Computed values

- silicon (100) surface in the 2×1 reconstruction with one chlorine atom bonded to each dimer atom, C atom (in C7H6O; bonded to H and 2 C; one of 5 alike) of reacted benzaldehyde (inserted into a surface Si-Si bond), adsorbed at an areal density of 0.85/nm²: HSE06 ΔSCF on r2SCAN+rVV10 geometries (remark: not checked against measurements; other products may be lower) core-level C 1s binding-energy shift (relative to C bonded to H and 2 C in gaseous benzaldehyde, a mean over 5 such atoms) -1.31 eV
- ring fragment cyclo[C(CH2)CHCHCHCH] on Si-terminated ZrSi2(021), axes c < a < b: RPBE//rev-vdW-DF2 (remark: the same calculation in rev-vdW-DF2 missed its lab check) adsorption energy (negative values indicate binding) -1.07 eV, formation energy referenced to gas-phase CH4 and H2 7.37 eV
- interstitial H near the a-Y2O3/a-SiO2 interface, 3.8 Å inside a-Y2O3 from interface 1, coordinated by 1 O (q = +2) or 3 Y (q = -1), EF = EV of a-Y2O3, H2 molecule reference: HSE06 hybrid DFT (remark: one site in one model; includes a wider rearrangement of the stack; the H stays a proton, with its electrons on the stack's own atoms; not converged with the cell's size; not checked against measurements) defect formation energy in charge state 0 0.68 eV
- amorphous In-Zn-O with In:Zn = 1:5, Zn atom (with a share of the trapped electrons; neighbours O at 1.95, 1.95 and 2.25 Å; nearest metal Zn at 2.35 Å; 2.14 Å from the defect) at an O vacancy holding one H (charge -1; as H on metal; the missing O was bonded to 1 In and 3 Zn; nearest metals Zn at 1.9 Å, Zn at 2.0 Å, Zn at 2.1 Å, In at 2.6 Å and Zn at 3.1 Å): HSE06 ΔSCF on r2SCAN geometries (remark: not checked against measurements; a learned potential made the glass; metals trap two of the electrons, and in HSE06 such forms are almost never as stable as charge +1; without the cell's charged background, about 0.2 eV higher per unit of positive charge) core-electron binding energy shift ΔCEBE of Zn 2p from the Zn mean in the defect-free film 0.23 eV
- wurtzite AlN in P63mc, Be on Al's site next to C on N's site, charge +4, C1 symmetry, local vibrational mode: the highest of 3, mainly a stretch of N-C: RPBE at r2SCAN's lattice harmonic mode frequency ω (72-site supercell, Brillouin zone sampled at one point) 1149 1/cm
- (111)-oriented CoSi2 with a bare surface ending in the atomic planes Si, Co, Si, Cl atom (in Cl5W; bonded to W, and to Si of the surface; one of 2 alike) of reacted WCl6 (split into Cl5W (on Co and Si) and Cl (on Si)), adsorbed at an areal density of 0.91/nm²: PBEsol ΔSCF on r2SCAN+rVV10 geometries (remark: its lab check passed, but had no case like this; other products may be lower) Cl 2p3/2 BE (vs. EF, one-point calibration to experiment) 199.02 eV
- InGaZnO4 in the amorphous phase, Ga atom (bonded to 4 O; 2.81 Å from the defect) at an O vacancy with one H 4.1 Å away (charge -1; as H on metal; the missing O was bonded to 2 Ga and 1 Zn; the metals nearest to the vacant site are In at 2.0 Å, In at 2.1 Å, In at 2.4 Å, Ga at 2.8 Å and Ga at 3.5 Å): r2SCAN meta-GGA (remark: such values missed their lab check; a learned potential made the glass; it may ionize in a larger cell; metals trap two of the electrons, and in HSE06 such forms are almost never as stable as charge +1) ⁷¹Ga C_Q 23.8 MHz, EFG asymmetry parameter η 0.47
- F-43m ZnSe with [In_Zn] = 1.4×10²¹ cm⁻³ (6.25% of Zn sites), non-SOC calculation, ordered array of neutral impurities, host at its undoped r2SCAN lattice constants: TASK on r2SCAN geometries (remark: not checked against measurements; its carriers are neither clearly free nor bound) mean energy of the minority-spin In s level in the conduction band (above the valence band edge) 3.29 eV, bottom of the minority-spin In s level in the conduction band (above the valence band edge) 3.02 eV, top of the minority-spin In s level in the conduction band (above the valence band edge) 3.37 eV, filling of the minority-spin In s level in the conduction band 0.0 %, share on In of the minority-spin In s level in the conduction band 43 %